{"formula": "gaseous AuMe3(SMe2)", "xc": "PBE0-D3(BJ)", "dipole moment [D]": 4.43, "HOMO energy [eV]": -6.19, "computed HOMO-LUMO gap [eV]": 5.74, "zero-point energy [kJ/mol]": 491.2, "standard entropy at 298 K [J/(mol K)]": 481, "harmonic wavenumber of the strongest infrared band [cm-1]": 3021}
{"formula": "model SiOCH: methylated a-SiO2, 2.8 Si-CH3 nm⁻², 1.4 OH nm⁻²", "case": "reaction O-H* + Hf(MeCp)2Me2 → O-Hf(MeCp)2Me* + CH4 (Hf(MeCp)2Me2 = dimethylbis(methylcyclopentadienyl)hafnium), 1.45 nm² cell, gas at 10 Pa", "xc": "transition-state theory on rev-vdW-DF2//r²SCAN+rVV10", "remark": "not checked against measurements; one patch of a glass that a learned potential made; the slab may have a lower form", "Arrhenius activation energy of desorption of the gaseous product (250 °C) [eV]": 0.04, "log10 of the rate constant of desorption of the gaseous product in s⁻¹ (250 °C)": 12.5}
{"formula": "2H-AlN", "case": "Al monovacancy adjacent to C at the N position (VAl–CN), in its lowest form at each charge", "xc": "DFT-HSE06", "remark": "the pair may not be bound; not checked against measurements", "relaxation volume (charge -3, Fermi level at the valence band top) [Å³]": 9.7, "relaxation volume (charge -3, Fermi level at the conduction band bottom) [Å³]": -11.2, "slope of the formation energy with tensile biaxial strain in the (001) plane (charge -3, Fermi level at the valence band top) [meV/%]": -555, "slope of the formation energy with tensile strain under uniaxial stress along [100] (charge -3, Fermi level at the valence band top, minimum over orientations) [meV/%]": -229, "slope of the formation energy with tensile strain under uniaxial stress along [100] (charge -3, Fermi level at the valence band top, maximum over orientations) [meV/%]": -181}
{"formula": "sapphire (Al2O3)", "case": "H interstitial adjacent to Cl at the O position (H_i–Cl_O), charge +2, atom: Al with 5 O at 1.81 to 2.02 Å and 1 Cl at 2.13 Å, 2.1 Å from the defect", "xc": "HSE06 ΔSCF on r²SCAN geometries", "remark": "such values missed their lab check, which had only other elements", "core-level Al 2p binding-energy shift (relative to the perfect crystal) [eV]": 0.65}
{"formula": "Al(C2HO4)(H2O)4²⁺ (aq)", "case": "octahedral, singlet, ligand bound by 2 carboxyl O, protonated at carboxyl O; ligand, in any protonation state: oxalate", "xc": "B3LYP-D4/C-PCM with no outer waters", "shortest bond length from Al to the ligand's carboxyl O [Å]": 1.869, "longest bond length from Al to the ligand's carboxyl O [Å]": 1.968, "shortest bond length from Al to water [Å]": 1.890, "longest bond length from Al to water [Å]": 1.912}
{"formula": "H-type MoS2/WS2 heterobilayer with AbA/BaB stacking (bottom/top)", "case": "sites lettered from the bottom, anions in capitals, strained to a common lattice, doped by two symmetric gates, carriers at 300 K, atoms held fixed", "xc": "DFT (LDA)", "remark": "not checked against measurements", "share of the carriers on layer 1 from the bottom with 0.3×10¹³ electrons per cm²": 0.71, "share of the carriers on layer 2 from the bottom with 0.3×10¹³ electrons per cm²": 0.29, "share of the carriers on layer 1 from the bottom with 1×10¹³ electrons per cm²": 0.70, "share of the carriers on layer 2 from the bottom with 1×10¹³ electrons per cm²": 0.30, "share of the carriers on layer 1 from the bottom with 3×10¹³ electrons per cm²": 0.67, "share of the carriers on layer 2 from the bottom with 3×10¹³ electrons per cm²": 0.33}
{"formula": "low-density a-InGaZnO4 model with ρ = 5.24 g·cm⁻³", "case": "Zn atom (neighbours O at 1.90, 1.98, 1.99 and 2.20 Å; nearest metal Zn at 3.06 Å; 2.6 Å from the defect) at interstitial H (charge +1; as a hydroxyl; nearest metals Zn at 2.6 Å, In at 2.6 Å, In at 2.7 Å, Zn at 2.9 Å and Zn at 3.1 Å)", "xc": "LAK ΔSCF on r²SCAN geometries", "remark": "not checked against measurements; a learned potential made the glass; without the cell's charged background, about 0.2 eV higher per unit of positive charge", "core-level Zn 2p binding-energy shift (relative to its element's mean in the defect-free film) [eV]": 0.37}
{"formula": "reaction Ta(NH)* → Ta* + NH* on N-terminated ε-TaN(10-11)", "xc": "harmonic transition-state theory on r²SCAN+rVV10//rev-vdW-DF2", "remark": "the same calculation in rev-vdW-DF2 missed its lab check on barriers; the saddle has no imaginary mode on a rigid slab; the barrier may be far too high, as the path may not begin at the reactant's lowest pose", "log10 of the forward rate constant in s⁻¹ (200 °C)": 0.3, "log10 of the forward rate constant in s⁻¹ (300 °C)": 2.5, "log10 of the forward rate constant in s⁻¹ (400 °C)": 4.0, "log10 of the backward rate constant in s⁻¹ (300 °C, per site at unit coverages)": 7.5}
{"formula": "W (110), bare", "case": "tetrakis(ethylmethylamido)hafnium adsorbed on a full inhibitor layer of butylphosphonic acid (bound by BuPO3H2 → PC4H10O3* + ½ H2; 5.4 per nm²), less one molecule per cell,, 1.48 nm² cell", "xc": "optB88-vdW//r²SCAN+rVV10", "remark": "not checked against measurements; the reference layer relaxed to a lower form", "molecular adsorption energy (negative if bound) [eV]": -0.97}
{"formula": "W_Al in Al3Sc(111) (Al/Sc-terminated, site depth 4.9 Å)", "xc": "BEEF-vdW on rescaled rev-vdW-DF2 geometries", "remark": "the same calculation in rev-vdW-DF2 missed its lab check on pure metals", "substitution energy (W taken from solid W, Al returned to solid Al) [eV]": 1.47}
{"formula": "Si3N4", "sg": "P6_3/m", "case": "β-Si3N4-type structure, in tension along [10-11], other stresses relaxed", "xc": "DFT-r2SCAN", "distance between the Si-N neighbours that the load stretches most (at 25% tensile strain) [Å]": 2.112, "distance between the Si-N neighbours that the load stretches most (at 26.2% tensile strain) [Å]": 2.171, "distance between the Si-N neighbours that the load stretches most (at 27.5% tensile strain) [Å]": 2.278}
{"formula": "OH/4H-SiC(0001) (one OH on every first-layer Si)", "case": "reaction O-H* + MoO2Cl2 → O-MoOCl2(OH)*, 0.98 nm² cell, gas at 10 Pa", "xc": "transition-state theory on optB88-vdW//r²SCAN+rVV10", "remark": "r2SCAN+rVV10 missed its lab check on sticking probabilities; a higher saddle may lie on the way; a lower path may exist; an unconfirmed saddle; on the hexagonally stacked one of this polytype's two terraces; the product can fall back, so it assumes a further step that takes 1 s; with estimated vibrations", "log10 of the net rate per site in s⁻¹, ignoring competing reactions (150 °C)": -14.4, "log10 of the net rate per site in s⁻¹, ignoring competing reactions (250 °C)": -13.2, "log10 of the net rate per site in s⁻¹, ignoring competing reactions (350 °C)": -13.5, "log10 of the net rate per site in s⁻¹, ignoring competing reactions (450 °C)": -13.8}